Relaxed structures from a DFT study of NiCp(NO) adsorbed on Ni-terminated δ-Ni2Si(100) (axes b < a < c) precovered with 7.6 H per nm²

They can include metastable forms and reference structures, such as a clean host or a free molecule. Learned potentials proposed many of the starting structures, and made any amorphous part.

A slab (C5H13NNi49OSi24), relaxed in rev-vdW-DF2 with the first 32 atoms held:
93
Lattice="10.2355 0 0 -0.551 10.2207 0 0 0 25" pbc="T T F"
Ni 0.311 1.679 6
Ni 7.85 4.234 6
Ni 5.154 6.789 6
Ni 2.457 9.344 6
Ni 4.737 0.949 6.646
Ni 2.041 3.504 6.646
Ni 9.58 6.059 6.646
Ni 6.883 8.614 6.646
Si 9.008 0.055 6.872
Si 6.311 2.61 6.872
Si 3.615 5.165 6.872
Si 0.918 7.72 6.872
Si 2.542 1.332 7.232
Si -0.155 3.887 7.232
Si 7.384 6.443 7.232
Si 4.687 8.998 7.232
Ni 8.507 2.226 7.459
Ni 5.81 4.782 7.459
Ni 3.114 7.337 7.459
Ni 0.417 9.892 7.459
Ni 6.777 0.401 8.104
Ni 4.081 2.956 8.104
Ni 1.384 5.511 8.104
Ni 8.923 8.067 8.104
Ni 0.762 2.154 8.508
Ni 8.3 4.709 8.508
Ni 5.604 7.264 8.508
Ni 2.907 9.819 8.508
Ni 9.268 0.329 9.154
Ni 6.571 2.884 9.154
Ni 3.874 5.439 9.154
Ni 1.178 7.994 9.154
Si 4.996 1.217 9.332
Si 2.287 3.76 9.309
Si 9.833 6.333 9.332
Si 7.154 8.901 9.418
Si 6.052 5.06 9.728
Si 3.375 7.593 9.716
Si 8.743 2.478 9.771
Si 0.647 10.136 9.769
Ni 7.623 6.714 9.941
Ni 4.946 9.249 9.944
Ni 2.786 1.569 9.977
Ni 0.075 4.147 9.969
Ni 7.255 0.829 10.601
Ni 4.555 3.447 10.557
Ni 1.847 6.007 10.555
Ni 9.317 8.563 10.644
Ni 0.367 1.738 10.985
Ni 7.789 4.282 11.015
Ni 2.503 9.269 11.008
Ni 5.103 6.756 11.057
Ni 2.027 3.488 11.53
Ni 4.68 0.911 11.559
Ni 9.54 6.013 11.56
Ni 6.827 8.548 11.704
Si 6.267 2.583 12.036
Si 0.873 7.671 12.021
Si 3.564 5.12 12.062
Ni 8.519 2.214 12.238
Si 7.353 6.39 12.244
Si 4.609 8.961 12.242
Ni 0.417 9.911 12.236
Si -0.133 3.89 12.346
Si 8.377 10.185 12.289
Si 2.551 1.364 12.359
Ni 5.757 4.746 12.583
Ni 3.06 7.29 12.612
Ni 4.082 2.962 12.937
Ni 1.387 5.501 12.931
Ni 6.625 0.468 12.975
Ni 8.961 7.94 13.086
H 1.676 0.411 13.474
H 9.208 2.951 13.473
H 6.632 5.614 13.577
H 3.907 8.226 13.604
H 5.027 3.971 13.84
H 3.148 2.078 13.869
H 0.511 4.565 13.865
H 2.303 6.511 13.857
Ni 7.378 9.299 14.357
N 6.528 0.15 14.725
H 8.9 5.907 14.778
C 8.7 6.966 14.933
H 0.54 7.842 14.933
C 9.702 7.984 15.052
C 7.498 7.468 15.594
O 5.838 0.41 15.662
H 6.584 6.895 15.735
C 9.109 9.097 15.752
H 9.635 10.01 16.024
C 7.803 8.714 16.208
H 7.181 9.258 16.915

A slab (C5H13NNi49OSi24), relaxed in rev-vdW-DF2 with the first 32 atoms held:
93
Lattice="10.2355 0 0 -0.551 10.2207 0 0 0 25" pbc="T T F"
Ni 0.311 1.679 6
Ni 7.85 4.234 6
Ni 5.154 6.789 6
Ni 2.457 9.344 6
Ni 4.737 0.949 6.646
Ni 2.041 3.504 6.646
Ni 9.58 6.059 6.646
Ni 6.883 8.614 6.646
Si 9.008 0.055 6.872
Si 6.311 2.61 6.872
Si 3.615 5.165 6.872
Si 0.918 7.72 6.872
Si 2.542 1.332 7.232
Si -0.155 3.887 7.232
Si 7.384 6.443 7.232
Si 4.687 8.998 7.232
Ni 8.507 2.226 7.459
Ni 5.81 4.782 7.459
Ni 3.114 7.337 7.459
Ni 0.417 9.892 7.459
Ni 6.777 0.401 8.104
Ni 4.081 2.956 8.104
Ni 1.384 5.511 8.104
Ni 8.923 8.067 8.104
Ni 0.762 2.154 8.508
Ni 8.3 4.709 8.508
Ni 5.604 7.264 8.508
Ni 2.907 9.819 8.508
Ni 9.268 0.329 9.154
Ni 6.571 2.884 9.154
Ni 3.874 5.439 9.154
Ni 1.178 7.994 9.154
Si 4.995 1.223 9.314
Si 2.292 3.769 9.314
Si 9.826 6.323 9.316
Si 7.138 8.874 9.318
Si 8.762 2.489 9.74
Si 3.365 7.62 9.693
Si 6.059 5.05 9.776
Si 0.678 10.148 9.76
Ni 2.782 1.583 9.931
Ni 4.934 9.274 9.948
Ni 0.094 4.142 9.965
Ni 7.626 6.687 9.99
Ni 7.237 0.895 10.549
Ni 9.384 8.547 10.544
Ni 4.525 3.434 10.563
Ni 1.843 6.01 10.594
Ni 7.888 4.198 11.043
Ni 5.071 6.862 11.037
Ni 0.278 1.628 11.051
Ni 2.442 9.252 11.095
Ni 4.679 0.917 11.536
Ni 1.991 3.457 11.548
Ni 9.588 6.013 11.55
Ni 6.851 8.568 11.534
Si 3.554 5.14 11.9
Si 0.907 7.662 12.027
Si 6.249 2.564 12.051
Si 8.391 10.203 12.052
Si 2.492 1.273 12.253
Si -0.174 3.849 12.325
Ni 5.793 4.807 12.302
Si 4.659 8.985 12.285
Si 7.426 6.435 12.359
Ni 8.455 2.168 12.538
Ni 0.36 9.835 12.555
Ni 3.139 7.294 12.72
Ni 6.749 0.388 12.899
Ni 4.048 2.859 12.937
Ni 8.931 8.051 12.915
Ni 1.384 5.536 13.065
H 6.523 5.53 13.512
H 1.762 0.501 13.577
H 9.267 2.977 13.593
H 7.725 1.375 13.791
H 0.396 4.519 13.779
H -0.357 9.04 13.82
H 5.291 9.643 13.791
H 8.088 7.117 13.874
Ni 3.689 4.872 14.164
H 2.217 8.694 14.586
N 3.962 3.172 14.687
C 2.572 7.668 14.696
C 1.669 6.529 14.929
H 0.604 6.687 15.125
C 3.848 7.327 15.226
H 4.721 7.978 15.238
O 3.97 2.626 15.749
C 2.449 5.541 15.662
C 3.78 6.043 15.845
H 2.015 4.683 16.175
H 4.554 5.608 16.476

A slab (C5H13NNi49OSi24), relaxed in rev-vdW-DF2 with the first 32 atoms held:
93
Lattice="10.2355 0 0 -0.551 10.2207 0 0 0 25" pbc="T T F"
Ni 0.311 1.679 6
Ni 7.85 4.234 6
Ni 5.154 6.789 6
Ni 2.457 9.344 6
Ni 4.737 0.949 6.646
Ni 2.041 3.504 6.646
Ni 9.58 6.059 6.646
Ni 6.883 8.614 6.646
Si 9.008 0.055 6.872
Si 6.311 2.61 6.872
Si 3.615 5.165 6.872
Si 0.918 7.72 6.872
Si 2.542 1.332 7.232
Si -0.155 3.887 7.232
Si 7.384 6.443 7.232
Si 4.687 8.998 7.232
Ni 8.507 2.226 7.459
Ni 5.81 4.782 7.459
Ni 3.114 7.337 7.459
Ni 0.417 9.892 7.459
Ni 6.777 0.401 8.104
Ni 4.081 2.956 8.104
Ni 1.384 5.511 8.104
Ni 8.923 8.067 8.104
Ni 0.762 2.154 8.508
Ni 8.3 4.709 8.508
Ni 5.604 7.264 8.508
Ni 2.907 9.819 8.508
Ni 9.268 0.329 9.154
Ni 6.571 2.884 9.154
Ni 3.874 5.439 9.154
Ni 1.178 7.994 9.154
Si 4.996 1.212 9.322
Si 2.283 3.76 9.302
Si 9.833 6.328 9.319
Si 7.148 8.898 9.393
Si 3.369 7.605 9.729
Si 8.75 2.474 9.783
Si 6.049 5.051 9.761
Si 0.647 10.135 9.768
Ni 7.628 6.715 9.93
Ni 2.781 1.567 9.959
Ni 0.076 4.14 9.974
Ni 4.939 9.249 9.954
Ni 4.516 3.406 10.498
Ni 1.855 5.995 10.537
Ni 7.25 0.834 10.59
Ni 9.333 8.579 10.632
Ni 0.389 1.688 11.002
Ni 7.815 4.287 11.04
Ni 2.451 9.291 11.027
Ni 5.102 6.775 11.053
Ni 4.676 0.912 11.548
Ni 2.028 3.49 11.526
Ni 9.549 6.028 11.535
Ni 6.823 8.544 11.653
Si 6.282 2.603 12.014
Si 3.556 5.13 12.049
Si 0.879 7.677 12.003
Ni 8.536 2.194 12.248
Si 2.553 1.37 12.348
Si -0.126 3.892 12.341
Si 7.359 6.403 12.277
Si 4.629 8.977 12.266
Si 8.328 10.155 12.304
Ni 5.746 4.758 12.409
Ni 0.384 9.9 12.432
Ni 3.063 7.3 12.588
Ni 4.1 2.977 12.9
Ni 1.377 5.523 12.914
Ni 6.621 0.528 12.979
Ni 8.975 7.953 13.066
H 1.718 0.498 13.54
H 9.225 2.96 13.471
H 3.909 8.224 13.595
H -0.049 8.953 13.642
H 5.087 4.001 13.747
H 2.306 6.525 13.835
H 3.2 2.113 13.86
H 0.521 4.574 13.851
Ni 7.022 9.011 14.208
H 8.224 5.005 14.602
N 6.595 0.169 14.745
C 7.982 6.012 14.941
C 8.928 7.118 14.991
H -0.232 6.955 15.098
H 5.854 5.826 15.515
C 6.764 6.423 15.468
O 6.109 0.593 15.746
C 8.232 8.209 15.657
C 6.89 7.782 15.913
H 8.737 9.061 16.114
H 6.167 8.298 16.544

A slab (C5H13NNi49OSi24), relaxed in rev-vdW-DF2 with the first 32 atoms held:
93
Lattice="10.2355 0 0 -0.551 10.2207 0 0 0 25" pbc="T T F"
Ni 0.311 1.679 6
Ni 7.85 4.234 6
Ni 5.154 6.789 6
Ni 2.457 9.344 6
Ni 4.737 0.949 6.646
Ni 2.041 3.504 6.646
Ni 9.58 6.059 6.646
Ni 6.883 8.614 6.646
Si 9.008 0.055 6.872
Si 6.311 2.61 6.872
Si 3.615 5.165 6.872
Si 0.918 7.72 6.872
Si 2.542 1.332 7.232
Si -0.155 3.887 7.232
Si 7.384 6.443 7.232
Si 4.687 8.998 7.232
Ni 8.507 2.226 7.459
Ni 5.81 4.782 7.459
Ni 3.114 7.337 7.459
Ni 0.417 9.892 7.459
Ni 6.777 0.401 8.104
Ni 4.081 2.956 8.104
Ni 1.384 5.511 8.104
Ni 8.923 8.067 8.104
Ni 0.762 2.154 8.508
Ni 8.3 4.709 8.508
Ni 5.604 7.264 8.508
Ni 2.907 9.819 8.508
Ni 9.268 0.329 9.154
Ni 6.571 2.884 9.154
Ni 3.874 5.439 9.154
Ni 1.178 7.994 9.154
Si 4.991 1.215 9.327
Si 2.293 3.759 9.304
Si 9.83 6.335 9.315
Si 7.153 8.895 9.404
Si 6.067 5.055 9.725
Si 3.367 7.594 9.719
Si 8.733 2.476 9.777
Si 0.647 10.142 9.773
Ni 0.085 4.148 9.938
Ni 7.629 6.712 9.947
Ni 4.939 9.243 9.937
Ni 2.78 1.572 9.984
Ni 7.218 0.804 10.571
Ni 4.576 3.434 10.56
Ni 1.825 6.01 10.551
Ni 9.323 8.575 10.642
Ni 0.318 1.717 11.034
Ni 5.147 6.791 11.03
Ni 2.515 9.293 11.008
Ni 7.806 4.282 11.063
Ni 2.003 3.458 11.532
Ni 9.567 6.038 11.544
Ni 4.704 0.933 11.563
Ni 6.849 8.562 11.686
Si 3.612 5.175 11.883
Si 0.885 7.657 12.03
Si 6.243 2.59 12.07
Ni 8.475 2.205 12.216
Si 4.625 8.97 12.241
Si 2.574 1.3 12.346
Si -0.206 3.881 12.278
Si 7.359 6.401 12.254
Ni 0.433 9.884 12.262
Si 8.399 10.201 12.267
Ni 5.747 4.75 12.581
Ni 3.068 7.287 12.579
Ni 1.433 5.404 12.933
Ni 6.659 0.454 12.959
Ni 3.966 3.013 12.952
Ni 8.961 7.951 13.085
H 2.49 3.992 13.154
H 1.677 0.419 13.495
H 6.599 5.667 13.578
H 3.931 8.213 13.584
H 5.011 3.962 13.828
H 0.306 4.614 13.784
H 2.324 6.492 13.819
H 3.338 1.895 13.873
Ni 7.46 9.375 14.373
N 6.571 0.185 14.718
H 8.815 5.93 14.801
C 8.682 7.001 14.948
H 0.571 7.746 14.899
C 9.746 7.958 15.025
C 7.531 7.582 15.631
O 5.872 0.431 15.653
C 9.234 9.118 15.72
H 6.589 7.064 15.807
H -0.417 10.004 15.959
C 7.926 8.818 16.22
H 7.354 9.407 16.935

A slab (C5H13NNi49OSi24), relaxed in rev-vdW-DF2 with the first 32 atoms held:
93
Lattice="10.2355 0 0 -0.551 10.2207 0 0 0 25" pbc="T T F"
Ni 0.311 1.679 6
Ni 7.85 4.234 6
Ni 5.154 6.789 6
Ni 2.457 9.344 6
Ni 4.737 0.949 6.646
Ni 2.041 3.504 6.646
Ni 9.58 6.059 6.646
Ni 6.883 8.614 6.646
Si 9.008 0.055 6.872
Si 6.311 2.61 6.872
Si 3.615 5.165 6.872
Si 0.918 7.72 6.872
Si 2.542 1.332 7.232
Si -0.155 3.887 7.232
Si 7.384 6.443 7.232
Si 4.687 8.998 7.232
Ni 8.507 2.226 7.459
Ni 5.81 4.782 7.459
Ni 3.114 7.337 7.459
Ni 0.417 9.892 7.459
Ni 6.777 0.401 8.104
Ni 4.081 2.956 8.104
Ni 1.384 5.511 8.104
Ni 8.923 8.067 8.104
Ni 0.762 2.154 8.508
Ni 8.3 4.709 8.508
Ni 5.604 7.264 8.508
Ni 2.907 9.819 8.508
Ni 9.268 0.329 9.154
Ni 6.571 2.884 9.154
Ni 3.874 5.439 9.154
Ni 1.178 7.994 9.154
Si 4.972 1.2 9.302
Si 9.838 6.347 9.293
Si 2.311 3.764 9.365
Si 7.149 8.893 9.364
Si 8.761 2.507 9.693
Si 6.059 5.045 9.73
Si 3.378 7.587 9.746
Si 0.648 10.156 9.77
Ni 0.113 4.162 9.881
Ni 7.629 6.706 9.924
Ni 2.745 1.581 10.041
Ni 4.964 9.244 9.982
Ni 4.518 3.411 10.528
Ni 7.296 0.895 10.585
Ni 1.844 5.988 10.608
Ni 9.336 8.575 10.627
Ni 7.78 4.167 11.036
Ni 2.518 9.317 11.002
Ni 0.205 1.773 11.06
Ni 5.18 6.728 11.074
Ni 4.721 0.9 11.525
Ni 9.525 6.012 11.497
Ni 6.879 8.524 11.638
Ni 2.035 3.5 11.67
Si 6.243 2.511 11.988
Si 3.638 5.126 11.973
Si 0.841 7.685 12.028
Si 9.009 0.064 12.122
Si -0.159 3.863 12.122
Si 7.353 6.359 12.236
Si 4.62 8.963 12.3
Ni 0.45 9.92 12.253
Si 2.613 1.336 12.402
Ni 3.076 7.284 12.446
Ni 5.801 4.69 12.525
Ni 8.418 2.222 12.681
Ni 6.736 0.276 12.914
Ni 4.158 2.937 12.959
Ni 8.933 7.994 13.034
Ni 1.237 5.574 13.06
H 1.538 3.937 13.222
H 7.186 9.108 13.18
H 1.699 0.412 13.503
Ni 8.384 4.593 13.5
H 2.606 6.293 13.629
H 3.833 8.116 13.56
H 5.032 9.895 13.783
H 3.331 1.931 13.893
H 5.084 3.957 13.851
N 8.055 2.947 14.3
C 0.419 6.161 14.903
C -0.247 7.48 14.859
C 8.595 7.296 15.014
H 0.287 8.414 15.036
C 9.598 5.199 15.182
C 8.341 5.859 15.202
H 7.89 8.063 15.336
O 7.753 2.669 15.42
H 1.35 6.073 15.473
H 9.808 4.218 15.605
H 7.432 5.468 15.662

A slab (C5H13NNi49OSi24), relaxed in rev-vdW-DF2 with the first 32 atoms held:
93
Lattice="10.2355 0 0 -0.551 10.2207 0 0 0 25" pbc="T T F"
Ni 0.311 1.679 6
Ni 7.85 4.234 6
Ni 5.154 6.789 6
Ni 2.457 9.344 6
Ni 4.737 0.949 6.646
Ni 2.041 3.504 6.646
Ni 9.58 6.059 6.646
Ni 6.883 8.614 6.646
Si 9.008 0.055 6.872
Si 6.311 2.61 6.872
Si 3.615 5.165 6.872
Si 0.918 7.72 6.872
Si 2.542 1.332 7.232
Si -0.155 3.887 7.232
Si 7.384 6.443 7.232
Si 4.687 8.998 7.232
Ni 8.507 2.226 7.459
Ni 5.81 4.782 7.459
Ni 3.114 7.337 7.459
Ni 0.417 9.892 7.459
Ni 6.777 0.401 8.104
Ni 4.081 2.956 8.104
Ni 1.384 5.511 8.104
Ni 8.923 8.067 8.104
Ni 0.762 2.154 8.508
Ni 8.3 4.709 8.508
Ni 5.604 7.264 8.508
Ni 2.907 9.819 8.508
Ni 9.268 0.329 9.154
Ni 6.571 2.884 9.154
Ni 3.874 5.439 9.154
Ni 1.178 7.994 9.154
Si 4.995 1.22 9.308
Si 2.287 3.767 9.299
Si 9.832 6.321 9.311
Si 7.138 8.878 9.305
Si 8.754 2.496 9.749
Si 3.37 7.616 9.702
Si 6.058 5.054 9.77
Si 0.673 10.144 9.756
Ni 2.78 1.58 9.922
Ni 4.934 9.27 9.947
Ni 0.087 4.138 9.967
Ni 7.637 6.696 9.957
Ni 7.237 0.896 10.546
Ni 9.383 8.541 10.547
Ni 4.52 3.428 10.559
Ni 1.842 6.009 10.584
Ni 0.273 1.622 11.05
Ni 7.845 4.22 11.09
Ni 5.084 6.842 11.06
Ni 2.436 9.258 11.089
Ni 4.678 0.913 11.528
Ni 1.996 3.449 11.528
Ni 9.606 6.007 11.541
Ni 6.857 8.57 11.512
Si 3.549 5.14 11.897
Si 6.245 2.558 12.04
Si 0.904 7.651 12.027
Si 8.389 10.199 12.057
Si 2.477 1.252 12.237
Si -0.163 3.833 12.32
Si 7.41 6.402 12.308
Si 4.663 8.986 12.283
Ni 5.78 4.797 12.375
Ni 8.451 2.168 12.537
Ni 0.354 9.822 12.561
Ni 3.131 7.312 12.706
Ni 6.752 0.381 12.894
Ni 4.013 2.833 12.929
Ni 8.916 8.035 12.907
Ni 1.434 5.505 13.059
H 1.751 0.5 13.578
H 9.291 2.953 13.59
H 7.72 1.369 13.79
H 0.431 4.492 13.766
H 8.018 7.041 13.809
H -0.369 9.02 13.819
H 5.295 9.645 13.791
H 5.535 5.184 13.89
Ni 3.899 4.896 14.169
H 2.135 8.679 14.571
N 3.919 3.126 14.672
C 2.537 7.673 14.7
C 1.687 6.487 14.903
H 0.622 6.6 15.129
C 3.811 7.401 15.256
H 4.644 8.101 15.297
C 2.516 5.524 15.618
O 3.853 2.607 15.743
C 3.809 6.098 15.843
H 2.121 4.638 16.115
H 4.584 5.705 16.499

A slab (H8Ni48Si24), relaxed in rev-vdW-DF2 with the first 32 atoms held:
80
Lattice="10.2355 0 0 -0.551 10.2207 0 0 0 25" pbc="T T F"
Ni 0.311 1.679 6
Ni 7.85 4.234 6
Ni 5.154 6.789 6
Ni 2.457 9.344 6
Ni 4.737 0.949 6.646
Ni 2.041 3.504 6.646
Ni 9.58 6.059 6.646
Ni 6.883 8.614 6.646
Si 9.008 0.055 6.872
Si 6.311 2.61 6.872
Si 3.615 5.165 6.872
Si 0.918 7.72 6.872
Si 2.542 1.332 7.232
Si -0.155 3.887 7.232
Si 7.384 6.443 7.232
Si 4.687 8.998 7.232
Ni 8.507 2.226 7.459
Ni 5.81 4.782 7.459
Ni 3.114 7.337 7.459
Ni 0.417 9.892 7.459
Ni 6.777 0.401 8.104
Ni 4.081 2.956 8.104
Ni 1.384 5.511 8.104
Ni 8.923 8.067 8.104
Ni 0.762 2.154 8.508
Ni 8.3 4.709 8.508
Ni 5.604 7.264 8.508
Ni 2.907 9.819 8.508
Ni 9.268 0.329 9.154
Ni 6.571 2.884 9.154
Ni 3.874 5.439 9.154
Ni 1.178 7.994 9.154
Si 4.984 1.224 9.324
Si 9.841 6.318 9.329
Si 7.135 8.88 9.284
Si 2.291 3.772 9.35
Si 8.754 2.489 9.742
Si 0.659 10.15 9.746
Si 6.057 5.039 9.778
Si 3.36 7.592 9.782
Ni 2.768 1.579 9.94
Ni 7.634 6.702 9.937
Ni 4.93 9.265 9.944
Ni 0.081 4.124 9.99
Ni 4.491 3.437 10.512
Ni 1.817 5.938 10.514
Ni 7.23 0.904 10.551
Ni 9.411 8.533 10.561
Ni 0.272 1.629 11.051
Ni 7.848 4.193 11.085
Ni 5.213 6.797 11.097
Ni 2.409 9.384 11.06
Ni 9.536 6.025 11.542
Ni 6.883 8.613 11.485
Ni 4.694 0.931 11.552
Ni 2.005 3.431 11.595
Si 6.255 2.542 12.072
Si 3.543 5.102 12.135
Si 0.856 7.661 12.116
Si 8.411 10.215 12.062
Ni 3.081 7.308 12.205
Si 2.526 1.308 12.291
Si -0.189 3.832 12.335
Si 7.368 6.432 12.298
Si 4.669 8.983 12.284
Ni 5.778 4.743 12.369
Ni 8.462 2.162 12.568
Ni 0.372 9.853 12.597
Ni 6.763 0.374 12.908
Ni 4.108 2.968 12.93
Ni 1.326 5.469 12.868
Ni 8.9 8.065 12.929
H 1.783 0.554 13.6
H 9.287 2.982 13.621
H 5.125 4.024 13.687
H 7.731 1.362 13.81
H 0.391 4.607 13.784
H 7.887 7.123 13.782
H -0.414 9.101 13.836
H 5.306 9.554 13.77
